DFT results

PBEsol run on AlGaNa [P4/nmm, No. 129] finished: 300 K nanowire resistivity for a square cross section 8 nm on a side = 24.2 μΩ cm
HSE06 run on Ba₂Tl₂Si₂O₇ [R3̄m, No. 166] finished: calculated energy band gap = 3.20 eV
time-dependent LDA run on Mo3Tc [Fm-3m] finished: main EELS peak energy (TDDFT) = 25.2 eV
r2SCAN run on Mg₄LiSb₂As [R3̄m, No. 166] finished: density ρ = 3.68 g/cm³, energy above the convex hull of competing phases = 39 meV per atom, cohesive energy = 2.68 eV/atom
r2SCAN run on RhLaNaH₅ [P4/nmm, No. 129] finished: density ρ = 4.39 g/cm³, energy above the convex hull of competing phases = 47 meV per atom, cohesive energy = 3.27 eV/atom
HSE06 run on SbAsO₄ [P2₁/m, No. 11] finished: calculated direct band gap = 5.03 eV, density ρ = 4.43 g/cm³, energy above the convex hull of competing phases = -1 meV per atom
the Bethe-Salpeter equation (on r²SCAN's bands) run on Cs2Li3I5 [C2/m] finished: first bright exciton's total oscillator strength = 1.61 per nm³, Bethe-Salpeter binding energy E_b of the first singlet exciton = 0.537 eV, E(first bright exciton) − E(S_1) = 0.000 meV
r2SCAN run on TaCsF₆ [R3̄, No. 148], gap: HSE06, wavelength: 589, thickness: 500 finished: calculated Kane energy parameter of the lowest vertical band-to-band transition = 0.00 eV
r2SCAN run on Pt₃Mg₂O₈ [R3̄m, No. 166] finished: ΔH_f = -1.22 eV/atom
r²SCAN+U run on CoAc₂LuO₆ [R3̄, No. 148] finished: ΔH_f = -3.18 eV/atom
r²SCAN+rVV10 run on Cr₂Se₂BrCl [Pmm2, No. 25] finished: ΔH_f = -1.05 eV/atom
r²SCAN, from the Fermi surface run on RhRbP [P4/nmm, No. 129] finished: mean free-carrier plasma frequency ω_pl = 3.05 eV